Computed values

formula, system, theory, remark, result
reaction CH2CHCC* + O* → CHCHCC* + OH* on the Rh(100) surface, -, harmonic transition-state theory on r2SCAN+rVV10//rev-vdW-DF2, the same calculation in rev-vdW-DF2 missed its lab check on barriers, "log10 of the forward rate constant in s⁻¹ (200 °C, per site at unit coverages) -2.1; log10 of the forward rate constant in s⁻¹ (300 °C, per site at unit coverages) 0.5; log10 of the forward rate constant in s⁻¹ (400 °C, per site at unit coverages) 2.3; log10 of the backward rate constant in s⁻¹ (300 °C, per site at unit coverages) -0.1"
surface reaction CH3NH2* → CH3* + NH2* over Al-terminated D0_23-ZrAl3(110), -, harmonic transition-state theory on RPBE//rev-vdW-DF2, -, "log10 of the forward rate constant in s⁻¹ (200 °C) -2.2; log10 of the forward rate constant in s⁻¹ (300 °C) 0.7; log10 of the forward rate constant in s⁻¹ (400 °C) 2.7; log10 of the backward rate constant in s⁻¹ (300 °C, per site at unit coverages) -10.5; log10 of the reaction probability per collision from the gas (300 °C) -10.7"
reaction Ru(hfac)2(CO)2* → Ru(hfac)2(CO)* + CO* on Ru(0001) precovered with 12.6 Si per nm², "1.59 nm² cell, hfac: hexafluoroacetylacetonate", harmonic transition-state theory on RPBE//rev-vdW-DF2, "an adsorbed state may be short-lived; the layer has a lower arrangement that the search missed; the surface itself rearranges; the search may have missed a lower arrangement of the layer; may be too fast, as any rise to the separated fragments isn't counted; the reactant is unbound in this method, so this means little", log10 of the forward rate constant in s⁻¹ (200 °C) -1.2; log10 of the forward rate constant in s⁻¹ (300 °C) 1.2; log10 of the forward rate constant in s⁻¹ (400 °C) 2.9
CH3OH(ads) → CH3(ads) + OH(ads) on Mo(321) at an acac precoverage of 1.8 nm⁻², "1.67 nm² cell, acac: acetylacetonate", harmonic transition-state theory on RPBE//rev-vdW-DF2, the layer has a lower arrangement that the search missed; the program warned about an electronic state, "log10 of the forward rate constant in s⁻¹ (200 °C) 5.4; log10 of the forward rate constant in s⁻¹ (300 °C) 6.8; log10 of the forward rate constant in s⁻¹ (400 °C) 7.8; log10 of the backward rate constant in s⁻¹ (300 °C, per site at unit coverages) -11.7"
reaction CH2CCH* + O* → CHCCH* + OH* on the Ir(100) surface, -, harmonic transition-state theory on optB88-vdW//rev-vdW-DF2, the same calculation in rev-vdW-DF2 missed its lab check on barriers, "log10 of the forward rate constant in s⁻¹ (200 °C, per site at unit coverages) 3.4; log10 of the forward rate constant in s⁻¹ (300 °C, per site at unit coverages) 5.1; log10 of the forward rate constant in s⁻¹ (400 °C, per site at unit coverages) 6.2; log10 of the backward rate constant in s⁻¹ (300 °C, per site at unit coverages) 7.8"
the reaction Ti(N(CH3)2)3(Cp)* → Ti(N(CH3)2)3* + (Cp)* on Si-terminated C54-TiSi2(111) precovered with 8.8 Si per nm², 1.82 nm² cell, harmonic transition-state theory on RPBE//rev-vdW-DF2, "the search may have missed a lower arrangement of the layer; may be too fast, as any rise to the separated fragments isn't counted; the reactant is unbound in this method, so this means little", log10 of the forward rate constant in s⁻¹ (200 °C) 3.2; log10 of the forward rate constant in s⁻¹ (300 °C) 5.2; log10 of the forward rate constant in s⁻¹ (400 °C) 6.5
reaction Hhfac* → hfac* + H* on Al/Cu-terminated θ-CuAl2(101), "Hhfac: hexafluoroacetylacetone (enol), hfac: hexafluoroacetylacetonate", harmonic transition-state theory on optB88-vdW//rev-vdW-DF2, the same calculation in rev-vdW-DF2 missed its lab check on barriers; the surface itself rearranges, "log10 of the forward rate constant in s⁻¹ (200 °C) 6.9; log10 of the forward rate constant in s⁻¹ (300 °C) 7.9; log10 of the forward rate constant in s⁻¹ (400 °C) 8.6; log10 of the backward rate constant in s⁻¹ (300 °C, per site at unit coverages) 1.7; log10 of the reaction probability per collision from the gas (300 °C) 0.0"
the reaction TaBr5* → TaBr4* + Br* on Al-terminated Al3Ta(110) precovered with 3.6 CH3CH(CH2)CH3 per nm², 1.4 nm² cell, harmonic transition-state theory on r2SCAN+rVV10//rev-vdW-DF2, "the same calculation in rev-vdW-DF2 missed its lab check on clean surfaces' barriers; the layer rearranges into a higher form than its reference, and a lower one may exist; may be too fast, as any rise to the separated fragments isn't counted", log10 of the forward rate constant in s⁻¹ (200 °C) 7.8; log10 of the forward rate constant in s⁻¹ (300 °C) 8.7; log10 of the forward rate constant in s⁻¹ (400 °C) 9.3
elementary step RuH2(PF3)4* → RuH(PF3)4* + H* on RuAl(100) (Al termination) with CH3 pre-adsorbed at 2.5 per nm², 1.61 nm² cell, harmonic transition-state theory on optB88-vdW//rev-vdW-DF2, "the same calculation in rev-vdW-DF2 missed its lab check on clean surfaces' barriers; an adsorbed state may be short-lived; only an estimate, as no saddle converged; may be too fast, as any rise to the separated fragments isn't counted", log10 of the forward rate constant in s⁻¹ (200 °C) 13.0; log10 of the forward rate constant in s⁻¹ (300 °C) 13.1; log10 of the forward rate constant in s⁻¹ (400 °C) 13.1
reaction Al(N(CH3)2)(acac)* → Al(acac)* + N(CH3)2* on Al-terminated NiAl(100), acac: acetylacetonate, harmonic transition-state theory on RPBE//rev-vdW-DF2, -, "log10 of the forward rate constant in s⁻¹ (200 °C) 0.3; log10 of the forward rate constant in s⁻¹ (300 °C) 2.5; log10 of the forward rate constant in s⁻¹ (400 °C) 3.9; log10 of the backward rate constant in s⁻¹ (300 °C, per site at unit coverages) 6.4"
the reaction SiH3CH3* → SiH2CH3* + H* on Ni/Si-terminated NiSi(111) precovered with 5.2 CH3 per nm², 1.16 nm² cell, harmonic transition-state theory on rev-vdW-DF2, this method missed its lab check on clean surfaces' barriers; DFT didn't follow the whole path, "log10 of the forward rate constant in s⁻¹ (200 °C) 4.9; log10 of the forward rate constant in s⁻¹ (300 °C) 5.8; log10 of the forward rate constant in s⁻¹ (400 °C) 6.4; log10 of the backward rate constant in s⁻¹ (300 °C, per site at unit coverages) 7.7"
reaction SiN(CH3)2* → N(CH3)2* + Si* on Ru/Si-terminated CsCl-type RuSi(110) precovered with 14.4 Si per nm², 0.97 nm² cell, harmonic transition-state theory on RPBE//rev-vdW-DF2, the surface itself rearranges, log10 of the forward rate constant in s⁻¹ (200 °C) 3.8; log10 of the forward rate constant in s⁻¹ (300 °C) 5.3; log10 of the forward rate constant in s⁻¹ (400 °C) 6.3
the reaction CHNH* → CH* + NH* on Al-terminated Ni2Al3(10-11), -, harmonic transition-state theory on r2SCAN+rVV10//rev-vdW-DF2, the same calculation in rev-vdW-DF2 missed its lab check on barriers, "log10 of the forward rate constant in s⁻¹ (200 °C) -1.1; log10 of the forward rate constant in s⁻¹ (300 °C) 1.5; log10 of the forward rate constant in s⁻¹ (400 °C) 3.4; log10 of the backward rate constant in s⁻¹ (300 °C, per site at unit coverages) -12.5"
the reaction Hf(NH)F3* → HfF3* + NH* on Hf/N-terminated HfN(100), -, harmonic transition-state theory on optB88-vdW//rev-vdW-DF2, the same calculation in rev-vdW-DF2 missed its lab check on barriers, "log10 of the forward rate constant in s⁻¹ (200 °C) -10.5; log10 of the forward rate constant in s⁻¹ (300 °C) -6.2; log10 of the forward rate constant in s⁻¹ (400 °C) -3.2; log10 of the backward rate constant in s⁻¹ (300 °C, per site at unit coverages) 8.3"
the reaction CH2CHCH2* → CH2CCH2* + H* on Ni-terminated δ-Ni2Si(100) (axes b < a < c) precovered with 1.9 Cl per nm², 1.05 nm² cell, harmonic transition-state theory on RPBE//rev-vdW-DF2, -, log10 of the forward rate constant in s⁻¹ (200 °C) -0.3; log10 of the forward rate constant in s⁻¹ (300 °C) 2.0; log10 of the forward rate constant in s⁻¹ (400 °C) 3.6
reaction HCl* + O* → OH* + Cl* on Si-terminated ZrSi2(021) (axes c < a < b), -, harmonic transition-state theory on optB88-vdW//rev-vdW-DF2, the same calculation in rev-vdW-DF2 missed its lab check on barriers, "log10 of the forward rate constant in s⁻¹ (200 °C, per site at unit coverages) 12.1; log10 of the forward rate constant in s⁻¹ (300 °C, per site at unit coverages) 12.1; log10 of the forward rate constant in s⁻¹ (400 °C, per site at unit coverages) 12.1; log10 of the backward rate constant in s⁻¹ (300 °C, per site at unit coverages) 2.2"